Computed values

Sr-Pd-Ni-Ga compound SrPdNiGa5 (Imm2), (010) facet, 7.1 Å thick film | DFT (r2SCAN) | mean distance to the nearest neighbour: 2.499 Å | distance between the film's outermost nuclei: 6.028 Å | shortest distance between two atoms: 2.276 Å
Zr3MnAl3Si2 (zirconium manganese aluminum silicide) (P-62m), (10-10) facet, 22.7 Å thick film | DFT (r2SCAN) | mean distance to the nearest neighbour: 2.571 Å | distance between the film's outermost nuclei: 21.39 Å | shortest distance between two atoms: 2.495 Å
La-Ni-Zn compound LaNi2Zn5 (Immm), (010) facet, 7.2 Å thick film | DFT (r2SCAN) | mean distance to the nearest neighbour: 2.473 Å | distance between the film's outermost nuclei: 5.941 Å | shortest distance between two atoms: 2.378 Å
Pd2AuTe6 (palladium gold telluride) (P-31m), (11-20) facet, 14.2 Å thick film | DFT (r2SCAN) | mean distance to the nearest neighbour: 2.680 Å | distance between the film's outermost nuclei: 13.17 Å | shortest distance between two atoms: 2.659 Å
Ti5C4O(010) (Immm), 8.5 Å thick film | DFT (r2SCAN) | mean distance to the nearest neighbour: 2.072 Å | distance between the film's outermost nuclei: 6.593 Å | shortest distance between two atoms: 2.003 Å
Ti-Bi compound TiBi2 (I4/mcm), (101) facet, 4.5 Å thick film | DFT (r2SCAN) | mean distance to the nearest neighbour: 2.752 Å | distance between the film's outermost nuclei: 3.049 Å | shortest distance between two atoms: 2.567 Å
Ni2GaGe2 (Pmmn), (100) surface, 8.0 Å film | DFT (r2SCAN) | mean distance to the nearest neighbour: 2.397 Å | distance between the film's outermost nuclei: 6.426 Å | shortest distance between two atoms: 2.303 Å
NaZnAsO4(100) (I-4), 12.8 Å thick film | DFT (r2SCAN) | mean distance to the nearest neighbour: 1.816 Å | distance between the film's outermost nuclei: 12.18 Å | shortest distance between two atoms: 1.648 Å
Ba-Pb compound BaPb3, (0001)-oriented film, ca. 14 Å thick, outermost lead exchanged for antimony | DFT-PBEsol | mean distance to the nearest neighbour: 3.300 Å | height between the outermost atoms: 11.26 Å | distance from a replaced site to the nearest atom of the rest of the film: 3.303 Å
TiVO4 (titanium vanadium oxide) (Imm2), (010) facet, 5.6 Å thick film | DFT-PBEsol | mean distance to the nearest neighbour: 1.830 Å | distance between the film's outermost nuclei: 4.539 Å | shortest distance between two atoms: 1.735 Å
CdZn2S2Se(10-10) (P63mc), 10.3 Å thick film | hybrid DFT (HSE06) | mean distance to the nearest neighbour: 2.369 Å | distance between the film's outermost nuclei: 8.784 Å | shortest distance between two atoms: 2.210 Å
TiSnS3Se(110) (Imm2), 5.0 Å thick film | DFT (r2SCAN) | mean distance to the nearest neighbour: 2.367 Å | distance between the film's outermost nuclei: 3.900 Å | shortest distance between two atoms: 2.250 Å
La4SnSe3 (lanthanum tin selenide) (I4/mmm), (100) facet, 6.1 Å thick film | DFT (r2SCAN) | mean distance to the nearest neighbour: 3.050 Å | distance between the film's outermost nuclei: 3.668 Å | shortest distance between two atoms: 3.006 Å
Ta2NbCN2 (P3m1), (11-20) surface, 8.9 Å film | DFT (r2SCAN) | mean distance to the nearest neighbour: 2.133 Å | distance between the film's outermost nuclei: 7.312 Å | shortest distance between two atoms: 2.001 Å
Ba-Y-Ag compound BaYAg2 (P4/mmm), (110) facet, 8.0 Å thick film | DFT (r2SCAN) | mean distance to the nearest neighbour: 3.117 Å | distance between the film's outermost nuclei: 6.353 Å | shortest distance between two atoms: 2.948 Å
V-Ni-Ga compound V4NiGa (Cmmm), (010) facet, 12.4 Å thick film | DFT (r2SCAN) | mean distance to the nearest neighbour: 2.509 Å | distance between the film's outermost nuclei: 10.49 Å | shortest distance between two atoms: 2.502 Å
Sc3SnO (scandium tin oxide) (P4/mbm), (101) facet, 12.7 Å thick film | DFT (r2SCAN) | mean distance to the nearest neighbour: 2.322 Å | distance between the film's outermost nuclei: 12.41 Å | shortest distance between two atoms: 1.994 Å
Ga3Al2As3Sb2(010) (Cm), 6.2 Å thick film | hybrid DFT (HSE06) | mean distance to the nearest neighbour: 2.489 Å | distance between the film's outermost nuclei: 4.868 Å | shortest distance between two atoms: 2.429 Å
Mg-La-Pt-Cu compound Mg4La2PtCu (Amm2), (010) facet, 6.5 Å thick film | DFT (r2SCAN) | mean distance to the nearest neighbour: 2.757 Å | distance between the film's outermost nuclei: 4.407 Å | shortest distance between two atoms: 2.659 Å
Ti2VO6 (titanium vanadium oxide) (Pnnm), (100) facet, 4.7 Å thick film | hybrid DFT (HSE06) | mean distance to the nearest neighbour: 1.822 Å | distance between the film's outermost nuclei: 4.335 Å | shortest distance between two atoms: 1.808 Å
HfTiGe4 (hafnium titanium germanide) (C2/m), (110) facet, 8.9 Å thick film | DFT-PBEsol | mean distance to the nearest neighbour: 2.683 Å | distance between the film's outermost nuclei: 7.478 Å | shortest distance between two atoms: 2.569 Å
alpha-VIr(100) (Cmmm), 11.5 Å thick film | DFT (r2SCAN) | mean distance to the nearest neighbour: 2.446 Å | distance between the film's outermost nuclei: 10.78 Å | shortest distance between two atoms: 2.221 Å
Sr2HfTe4 (strontium hafnium telluride) (Pbam), (010) facet, 6.6 Å thick film | hybrid DFT (HSE06) | mean distance to the nearest neighbour: 2.969 Å | distance between the film's outermost nuclei: 5.229 Å | shortest distance between two atoms: 2.849 Å
ScSbS3 (P21/m), sheet, 1 layer | r2SCAN+D3(BJ) | mean distance to the nearest neighbour: 2.546 Å | height between the outermost atoms: 6.173 Å | lattice constant a: 3.740 Å | lattice constant b: 6.782 Å
TmMn2Ge2 (thulium manganese germanide) (I4/mmm), (100) facet, 3.9 Å thick film | DFT-PBEsol | mean distance to the nearest neighbour: 2.498 Å | distance between the film's outermost nuclei: 2.591 Å | shortest distance between two atoms: 2.386 Å
KAgSe (potassium silver selenide) (P4/nmm), (100) facet, 17.8 Å thick film | hybrid DFT (HSE06) | mean distance to the nearest neighbour: 2.918 Å | distance between the film's outermost nuclei: 16.00 Å | shortest distance between two atoms: 2.610 Å
Ti-Ag-Zn compound Ti4AgZn, (110)-oriented film, ca. 8 Å thick, outermost silver exchanged for copper | DFT-PBEsol | mean distance to the nearest neighbour: 2.685 Å | height between the outermost atoms: 6.183 Å | distance from a replaced site to the nearest atom of the rest of the film: 2.612 Å
MgAuBiTe3 (magnesium gold bismuth telluride) (P21/m), (110) facet, 7.8 Å thick film | DFT-PBEsol | mean distance to the nearest neighbour: 2.774 Å | distance between the film's outermost nuclei: 6.805 Å | shortest distance between two atoms: 2.601 Å
Ba2AgAuAs2 (barium silver gold arsenide) (P-6m2), (11-20) facet, 9.1 Å thick film | DFT (r2SCAN) | mean distance to the nearest neighbour: 2.773 Å | distance between the film's outermost nuclei: 7.005 Å | shortest distance between two atoms: 2.497 Å
Au-Ag-In compound Au8Ag3In2 (Cmmm), (110) facet, 21.0 Å thick film | DFT-PBEsol | mean distance to the nearest neighbour: 2.743 Å | distance between the film's outermost nuclei: 19.13 Å | shortest distance between two atoms: 2.669 Å
inverse perovskite Ba3GeO(100) (Pnma), 3.8 Å thick film | DFT (r2SCAN) | mean distance to the nearest neighbour: 2.722 Å | distance between the film's outermost nuclei: 2.316 Å | shortest distance between two atoms: 2.518 Å
V-Cr compound V3Cr5 (P4/mmm), (110) facet, 10.1 Å thick film | DFT (r2SCAN) | mean distance to the nearest neighbour: 2.416 Å | distance between the film's outermost nuclei: 8.108 Å | shortest distance between two atoms: 2.343 Å